Simulation summary

monoclinic HfO2, carbon substitutional on oxygen paired with a lanthanum substitutional on hafnium, charge 0, spin 1/2, on the O site with 4 Hf at a mean 2.20 Å, about C1 symmetry, nucleus: Hf with 6 O at 2.00 to 2.35 Å and 1 C at 2.13 Å, 2.13 Å from the atom with the most spin / HSE06 (remark: the isotropic part lacks core polarization) / isotropic ¹⁷⁷Hf hyperfine coupling a -15.3 MHz / axial ¹⁷⁷Hf hyperfine coupling b (A∥ = a + 2b) 1.04 MHz